Simulation summary

| compound | symmetry | case | theory | remark | result |
|---|---|---|---|---|---|
| the reaction Al(CH3)I2* → Al(CH3)I* + I* on Al/Cu-terminated η2-CuAl(001) (axes b < c < a) | - | - | r2SCAN+rVV10//rev-vdW-DF2 | this method puts whole depositions too far uphill | Δ_rE for separately adsorbed species 0.25 eV |
| amorphous indium gallium zinc oxide with an atomic ratio of In:Ga:Zn = 2:1:3 | - | random atom, pristine structure | HSE06 ΔSCF on r2SCAN geometries | not checked against measurements; a learned potential made the glass | In 3d ⟨ΔE_b⟩ over 14 sites (zero at the mean In binding energy of the film without defects) -0.05 eV; In 3d chemical shift with respect to the average In 3d binding energy in the defect-free film, lowest of 14 sites -0.74 eV; E_b(In 3d, highest of 14 sites) − E_b(In 3d, defect-free film mean) 0.30 eV; 1σ spread of the In 3d core-level binding-energy shift over 14 sites 0.30 eV; ΔE_B(In 3d) relative to the In average in the defect-free film (mean of the 4 sites coordinated to 5 O) 0.09 eV; ΔE_B(In 3d) relative to the In average in the defect-free film (mean of the 9 sites coordinated to 6 O) -0.10 eV |
| lone Ru adatom on the Pb-alloyed Ta(110) surface, with Pb in 25% of top-layer sites | - | - | r2SCAN+rVV10 | not checked against measurements; the search for paths was incomplete; a saddle lies slightly off the traced path; probably depends on the cell's size; the added element's arrangement is assumed | adatom migration barrier for hopping in the most favorable direction 1.549 eV |
| diffusion of the pair of substitutional S and a vacancy on Ru sites along the coincidence interface of RuAl(110) with Ta-terminated WC-type TaN(0001) | - | 6:10 coincidence cell, rotation angle 24.7°, TaN strained by 1.6% and -0.5% | DFT (PBEsol) | the same calculation in r2SCAN missed its lab check; an idealized interface | migration barrier along [001] 3.71 eV; migration barrier along [1-10] 3.71 eV |
| single Pt adatom at a square-microfacet (A-type) step on the Au(111) surface | - | - | transition-state theory on RPBE with r2SCAN+rVV10's prefactor | the same calculation in r2SCAN+rVV10 missed its lab check on barriers | hop frequency per pathway for crossing the descending step at 25 °C 1000 s⁻¹; hop frequency per pathway for crossing the descending step at 100 °C 74000 s⁻¹; hop frequency per pathway for crossing the descending step at 250 °C 9.9e+06 s⁻¹; hop frequency per pathway for crossing the descending step at 400 °C 1.5e+08 s⁻¹ |
| α-cristobalite SiO2(101) with 4.9 single silanols per nm² | - | band of the bend of OH bonded to Si (mixed with the Si-O stretch of OH bonded to Si; motion of the slab's own bonds; one mode per cell) at the reacting site after the step O-Hf(C5H5)(NMe2)2* → O-HfH(C5H5)(NMe2)* + MeN=CH2 (earlier: HfCp(NMe2)3 binds at O-H and loses NMe2 as HNMe2), 1.6 nm² cell | rev-vdW-DF2 | not checked against measurements; the product may have lower forms | IR intensity per cell from the dynamic dipole normal to the surface 0.1 km/mol |
| substitutional silicon defect (Si_C) near the Al2O3-on-SiC interface (4H polytype, (0001) plane) | - | C-terminated (000-1) 4H-SiC/Al2O3 interface 2, site 3.2 Å from it on the 4H-SiC side, bonded to 4 Si | HSE06 hybrid DFT | one site in one model; this method missed its lab check | effective U for charge state +1 0.53 eV; effective U for charge state 0 2.58 eV; effective U for charge state -1 -1.09 eV |
| amorphous ternary oxide containing gallium and zinc in a mole ratio of 1 to 5 | - | O atom (bonded to 1 Ga and 2 Zn; 2.79 Å from the defect) at an O vacancy (charge 0; the missing O was bonded to 4 Zn; nearest metals Zn at 1.5 Å, Zn at 1.8 Å, Zn at 1.9 Å, Zn at 2.5 Å and Zn at 3.3 Å) | r2SCAN meta-GGA | not checked against measurements; a learned potential made the glass; with the core hole its sign may differ | initial-state O 1s core-level binding energy shift relative to the O average in the defect-free film 0.18 eV; initial-state ΔBE(O 1s) vs. the same atom without the defect 0.32 eV |
| Mo(110) (clean surface) | - | surface Mo atom (bonded to 10 Mo, and to Cl of the adsorbate; level with the adsorbate-free surface's top heavy atom; one of 6 alike) beside intact adsorbed WCl5, at a coverage of 0.89/nm² | r2SCAN on r2SCAN+rVV10 geometries | at best metastable, as a reacted form is lower | ground-state Bader charge of Mo 0.10 e; Bader charge on Mo in the core-hole state, including the charge of the hole -0.33 e; range of initial-state Mo 3d5/2 core-level shifts among like atoms (max − min) 0.22 eV |
| bare tetragonal SrTiO3(001), SrO-ended | - | ordered monolayer of the thiol C6H6S (R-SH → RS* + H*, R = phenyl, H* on a surface anion), 2.2 molecules/nm², 2 per cell | rev-vdW-DF2 | not checked against measurements | reaction energy per molecule relative to the uncoated surface and gas-phase molecules (negative = favorable) -2.11 eV; ΔE_rxn per unit area (vs uncoated surface + gas, negative if exothermic) -4.6 eV/nm² |
| the reaction CH3CH2OH* → CH3CHOH* + H* on Ru(0001) precovered with 1.9 (Cp) per nm² | - | 1.59 nm² cell | r2SCAN+rVV10//rev-vdW-DF2 | not checked against measurements | Δ_rE for separately adsorbed species -0.17 eV |
| Cl substituting for Ni at the coincidence interface of NiAl(110) with N-terminated wurtzite AlN(000-1) | - | one solute atom per 0.93 nm², matched at 8:11 surface cells, rotated by 12.4°, AlN strained by 3.7% and -2.7% | r2SCAN meta-GGA | not checked against measurements; an idealized interface, with no sites tried inside the AlN; the solute relaxes over 1 Å off that site | energy of the solute at its most stable segregation site minus that on a substitutional site in bulk NiAl -3.60 eV |
| MgO | - | Na–Ti defect pair (Na_{Mg}–Ti_{Mg}), charge -1, spin 1, about C2v symmetry, nucleus: O with 6 Mg at 2.10 to 2.11 Å, 4.69 Å from the atom with the most spin, mean of 4 alike | PBEsol on HSE06 geometries | - | isotropic ¹⁷O hyperfine constant A_iso -1.10 MHz; ¹⁷O anisotropic HFCC A_aniso (A∥ = A_iso + 2A_aniso) -0.13 MHz; e²qQ/h for ¹⁷O 0.04 MHz; spin density integrated over the atom's Voronoi cell 0.001 electrons |
| TaH3(CH3O)2 + H2 → TaH4(CH3O) + CH3OH (gas-phase protonolysis) | - | - | ωB97X-D3(BJ) | - | ΔS‡(298 K, 1 bar) relative to separated reactants on the singlet surface -120.2 J/(mol K); zero-point energy of the singlet transition state relative to the separated reactants 11.8 kJ mol⁻¹ |
| H3PO4-promoted aqueous hydrolysis of the B–O bond in the borosilicate glass model cluster B(OH)F–OSi(OH)3 | - | extra explicit waters: 3, etchant: 1 M, mechanism: associative | ωB97M-V/SMD//B3LYP-D4 | this method missed its lab check | TS3 electronic energy (H transfer, vs. free reactants) -32.0 kJ mol⁻¹ |
| one additional F atom incorporated in an amorphous Hf41Si11N48 matrix | - | single-cell result, most stable binding site, local environment Hf 2.10, Hf 2.15, N 2.67 Å, without zero-point energy | r2SCAN meta-GGA | not checked against measurements; a learned potential made the glass | solution energy E_s per dissolved atom at the energetically preferred site, from F2 gas -6.05 eV |
| AlAs (space group F-43m) doped with Si to 1.4×10²¹ cm⁻³ (6.25% substitution of As) | - | neutral dopants on a regular lattice, r2SCAN cell of the dopant-free crystal, SOC off | LAK on r2SCAN geometries | the same calculation in HSE06 missed its lab check | computed doping-induced change in the separation of the host-like conduction and valence band edges -0.180 eV |
| α-Al2O3 | R-3c | Hg on Al's site, net spin 0 μB at charge -1 and 1 μB at charge -2 | r2SCAN meta-GGA | such energies were too low in their lab check | vertical optical transition energy for electron ionization at q = -2 2.03 eV; E_em^vert (h⁺ capture, initial q = -2) 5.12 eV |
| Ti2N | P42/mnm, #136 | Cl at an interstitial site (Cl_{i}), Cl_N plus the kicked-out N atom, p_Cl2 = 1 bar, competing compounds not considered | r2SCAN meta-GGA | not checked against measurements; the lowest interstitial has a host atom off its site, which may take a high barrier to reach; in the undisturbed crystal it would dissolve less, bind to vacancies more strongly and perhaps move faster | log10 of the chlorine solubility (atoms per host atom) at 100 °C -26.3; log10 of the chlorine solubility (atoms per host atom) at 400 °C -16.6; log10 of the chlorine solubility (atoms per host atom) at 800 °C -12.1 |
| ZrO2(-111) (monoclinic, clean surface) | - | ordered monolayer of the sulfonic acid C4H10O3S (R-SO3H → RSO3* + H*, R = butyl, H* on a surface anion) | BEEF-vdW on rev-vdW-DF2 geometries | not checked against measurements; a small difference, which magnifies errors | differential reaction energy per molecule from 2.25 to 4.51 molecules/nm² (negative = favorable) -1.3 eV |
| diamond(111), with one H on each top C atom, after replacing 18.3 H per nm² by F | - | reaction H(surface) + HF(g) → F(surface) + H2(g), 0.88 nm^2 surface supercell | RPBE//r2SCAN+rVV10 | r2SCAN+rVV10 missed its lab check on metals | ΔE_r averaged over coverage from 0 to this value 1.41 eV; average ΔE of reaction over the coverage range from 13.7 per nm² to the present coverage 1.93 eV |
| GaN(0001) with three F for every four top Ga atoms | - | reaction Ga(NMe2)* + F* + HNMe2(g) → Ga(NMe2)2* + HF(g) at a top Ga atom (originally bonded to 3 N and 3 F), 1.40 nm^2 surface supercell | ωB97M-V//r2SCAN+rVV10 | not checked against measurements; a state may be metastable; the polar slab has an unscreened field | reaction energy for uptake of the ligand 0.31 eV |
| amorphous ternary oxide containing indium and zinc in a mole ratio of 2 to 1 | - | O atom (neighbours Zn at 2.00 Å (which has 4 O), In at 2.19 Å (6 O), In at 2.27 Å (6 O), In at 2.28 Å (6 O)), melt-quench model no. 6, without defects, 1 eV smearing, energy calibration from the experimental ZnO peak position | r2SCAN with half a core hole | not checked against measurements; a learned potential made the glass | O K-edge σ_abs at peak 1 of 3 1.20 Mb; O K-edge absorption cross section at the 2nd of 3 peaks 1.14 Mb; O K-edge XANES peak cross-section (peak 3 of 3) 0.41 Mb |
| surface-fluorinated monoclinic HfO2(001) bearing 7.6 bridging fluorine atoms per square nanometer | - | surface Hf atom (bonded to 4 O and 2 F, and to C of the adsorbate; 1.1 Å below the adsorbate-free surface's top heavy atom) beside intact adsorbed CO, at a coverage of 0.95/nm² | r2SCAN on r2SCAN+rVV10 geometries | one of several forms of this termination; the surface is metastable, as it has a lower form | ground-state Bader charge of Hf 2.64 e; Bader charge on Hf in the core-hole state, including the charge of the hole 2.81 e |